DFT results

Q: What does transition-state theory on r2SCAN+rVV10 give for the reaction Mo(NtBu)2(NMe2)2 → Mo(NtBu)2(NMe2)* + NMe2* (Mo(NtBu)2(NMe2)2 = bis(tert-butylimido)bis(dimethylamido)molybdenum) at a full inhibitor layer of aniline (bound by aniline → C6H6N* + ½ H2; 2.6 per nm²), less one molecule per cell, on bare Mo(110) surface (cell footprint 1.54 nm², gas pressure set to 10 Pa) (remark: not checked against measurements; an unconfirmed saddle; with estimated vibrations)?
A: The log10 of the prefactor of the reaction from the adsorbed state in s⁻¹ at 250 °C is 8.5 and the log k (base 10, k in s⁻¹) for the surface reaction from the adsorbed state at 250 °C is 7.3.

Q: What does transition-state theory on r2SCAN+rVV10 give for the reaction [C11H19O2]* + Ru(tmm)(CO)3 → [C11H19O2]Ru(tmm)(CO)2* + CO (Ru(tmm)(CO)3 = tricarbonyl(trimethylenemethane)ruthenium) at a full inhibitor layer of 2,2,6,6-tetramethyl-3,5-heptanedione (enol) (bound by Hthd + OH* → C11H19O2* + H2O; 1.4 per nm²), less one molecule per cell, on a-SiO2 (4.1 OH/nm²) (cell footprint 1.45 nm², gas pressure set to 10 Pa) (remark: not checked against measurements; from a constrained structure, not a true saddle; one patch of a glass that a learned potential made; the slab has a lower form; with estimated vibrations)?
A: The log10 of the prefactor of the reaction from the adsorbed state in s⁻¹ at 250 °C is 12.1 and the log k (base 10, k in s⁻¹) for the surface reaction from the adsorbed state at 250 °C is -28.1.

Task: estimate the transition-state theory on r2SCAN+rVV10 result for the reaction [I]* + HfCp(NMe2)3 → NMe2* + [I]Hf(C5H5)(NMe2)2 (HfCp(NMe2)3 = (cyclopentadienyl)tris(dimethylamido)hafnium) at a full inhibitor layer of iodoethane (bound by EtI → C2H5* + I*; 1.7 per nm²) on a-HfO2 (6.7 OH/nm²) (cell footprint 1.19 nm², gas pressure set to 10 Pa) (remark: not checked against measurements; from a constrained structure, not a true saddle; one patch of a glass that a learned potential made; with estimated vibrations).
Answer: log10 of the prefactor of the reaction from the adsorbed state in s⁻¹ at 250 °C 8.1 and log k (base 10, k in s⁻¹) for the surface reaction from the adsorbed state at 250 °C -3.2

Task: estimate the transition-state theory on r2SCAN+rVV10 result for the reaction Ru(dmbd)(CO)2* + H2 → RuH(CO)2(dmbd·H)* on a-Al2O3 surface terminated by OH (7.2 nm⁻²), with Ru(dmbd)(CO)2 chemisorbed through loss of CO from Ru(dmbd)(CO)3 (cell footprint 1.11 nm², gas pressure set to 10 Pa) (remark: not checked against measurements; a higher saddle may lie on the way; an unconfirmed saddle; from a constrained structure, not a true saddle; one patch of a glass that a learned potential made; the slab has a lower form).
Answer: log10 of the prefactor of the reaction from the adsorbed state in s⁻¹ at 250 °C 10.2 and log k (base 10, k in s⁻¹) for the surface reaction from the adsorbed state at 250 °C 0.8

Q: What does transition-state theory on r2SCAN+rVV10 give for the reaction Mo(CO)6 → Mo(CO)5* + CO at a full inhibitor layer of acetic acid (bound by AcOH + NH2* → C2H3O2* + NH3; 4.3 per nm²), less one molecule per cell, on NH2/NH-terminated amorphous Si3N4 (4.3 NH2/nm², 4.3 NH/nm²) (cell footprint 1.16 nm², gas pressure set to 10 Pa) (remark: not checked against measurements; its edge-sharing tetrahedra may be unusually reactive; one patch of a glass that a learned potential made; the slab has a lower form; with estimated vibrations)?
A: The log10 of the prefactor of the reaction from the adsorbed state in s⁻¹ at 250 °C is 12.0 and the log k (base 10, k in s⁻¹) for the surface reaction from the adsorbed state at 250 °C is 0.8.

Task: estimate the transition-state theory on r2SCAN+rVV10 result for the reaction Hf(NMe2)4 → Hf(NMe2)3* + NMe2* (Hf(NMe2)4 = tetrakis(dimethylamido)hafnium) at a full inhibitor layer of butylphosphonic acid (bound by BuPO3H2 → PC4H10O3* + ½ H2; 5.7 per nm²) on bare Ru(0001) surface (cell footprint 1.57 nm², gas pressure set to 10 Pa) (remark: not checked against measurements; a structure isn't fully relaxed; a surface atom is drawn up, over an unknown barrier; from a constrained structure, not a true saddle; the reference layer relaxed to a lower form; with estimated vibrations).
Answer: log10 of the prefactor of the reaction from the adsorbed state in s⁻¹ at 250 °C 8.6 and log k (base 10, k in s⁻¹) for the surface reaction from the adsorbed state at 250 °C -55.1

Q: What does transition-state theory on r2SCAN+rVV10 give for the reaction [C2H3O2]* + HfCp(OMe)3 → OMe* + [C2H3O2]Hf(C5H5)(OMe)2* (HfCp(OMe)3 = (cyclopentadienyl)trimethoxohafnium) at a full inhibitor layer of acetic acid (bound by AcOH → C2H3O2* + ½ H2; 7.4 per nm²) on bare W(110) surface (cell footprint 1.48 nm², gas pressure set to 10 Pa) (remark: not checked against measurements; from a constrained structure, not a true saddle; with estimated vibrations)?
A: The log10 of the prefactor of the reaction from the adsorbed state in s⁻¹ at 250 °C is 7.1 and the log k (base 10, k in s⁻¹) for the surface reaction from the adsorbed state at 250 °C is -40.1.

Q: What does transition-state theory on r2SCAN+rVV10 give for the reaction [C2H3O2]* + Ru(EtCp)2 → EtCp* + [C2H3O2]Ru(EtCp)* (Ru(EtCp)2 = bis(ethylcyclopentadienyl)ruthenium) at a full inhibitor layer of acetic acid (bound by AcOH + OH* → C2H3O2* + H2O; 5.6 per nm²), less one molecule per cell, on Cu2O(100) with 5.6 bridging OH/nm² (model of native copper oxide) (cell footprint 1.43 nm², gas pressure set to 10 Pa) (remark: not checked against measurements; from a constrained structure, not a true saddle; the constraint may raise the top; with estimated vibrations)?
A: The log10 of the prefactor of the reaction from the adsorbed state in s⁻¹ at 250 °C is 12.8 and the log k (base 10, k in s⁻¹) for the surface reaction from the adsorbed state at 250 °C is -18.4.

Q: What does transition-state theory on r2SCAN+rVV10 give for the reaction [C5H4N]* + Ru(chd)(CO)3 → [C5H4N]Ru(chd)(CO)2* + CO (Ru(chd)(CO)3 = tricarbonyl(1,3-cyclohexadiene)ruthenium) at a full inhibitor layer of pyridine (bound by pyridine → C5H4N* + ½ H2; 4.5 per nm²), less one molecule per cell, on clean (100) surface of TiN (cell footprint 1.78 nm², gas pressure set to 10 Pa) (remark: not checked against measurements; a spectator ligand has slipped on or left its metal; from a constrained structure, not a true saddle; other bonds change too; with estimated vibrations)?
A: The log10 of the prefactor of the reaction from the adsorbed state in s⁻¹ at 250 °C is 11.3 and the log k (base 10, k in s⁻¹) for the surface reaction from the adsorbed state at 250 °C is -12.5.

Task: estimate the transition-state theory on r2SCAN+rVV10 result for the reaction O-H* + Ti(NMe2)4 → O-Ti(NMe2)3* + HNMe2 (Ti(NMe2)4 = tetrakis(dimethylamido)titanium) at a full inhibitor layer of (dimethylamino)trimethylsilane (bound by SiMe3(NMe2) + H* → SiC3H9* + C2H7N; 3.4 per nm²), less one molecule per cell, on amorphous TiO2 with 4.1 OH per nm² (1.46 nm² cell, gas at 10 Pa) (remark: not checked against measurements; one patch of a glass that a learned potential made; with estimated vibrations).
Answer: log10 of the prefactor of the reaction from the adsorbed state in s⁻¹ at 250 °C 10.5, log k (base 10, k in s⁻¹) for the surface reaction from the adsorbed state at 250 °C 11.4, log10 of the rate constant of the reverse reaction in s⁻¹ at 250 °C 8.4 and log10 of the reaction probability at 250 °C -0.3

Task: estimate the transition-state theory on r2SCAN+rVV10 result for the reaction SiMe(NMe2)3 → SiMe(NMe2)2* + NMe2* (SiMe(NMe2)3 = tris(dimethylamino)(methyl)silane) on bare Cu(111) surface (cell footprint 0.88 nm², gas pressure set to 10 Pa) (remark: this method missed its lab check on sticking probabilities; crowded by its periodic images; with estimated vibrations).
Answer: log10 of the prefactor of the reaction from the adsorbed state in s⁻¹ at 250 °C 14.6 and log k (base 10, k in s⁻¹) for the surface reaction from the adsorbed state at 250 °C 1.0

Task: estimate the transition-state theory on r2SCAN+rVV10 result for the reaction O-[C4H12NSi]* + Ru(EtCp)2 → O-Ru(EtCp)* + [C4H12NSi]EtCp* (Ru(EtCp)2 = bis(ethylcyclopentadienyl)ruthenium) at a full inhibitor layer of bis(dimethylamino)dimethylsilane (bound by SiMe2(NMe2)2 + H* → SiC4H12N* + C2H7N; 2.3 per nm²), less one molecule per cell, on hydroxylated monoclinic ZrO2(-111), with 4.5 bridging OH per nm² (1.33 nm² cell, gas at 10 Pa) (remark: not checked against measurements; from a constrained structure, not a true saddle; with estimated vibrations).
Answer: log10 of the prefactor of the reaction from the adsorbed state in s⁻¹ at 250 °C 12.5 and log k (base 10, k in s⁻¹) for the surface reaction from the adsorbed state at 250 °C -53.2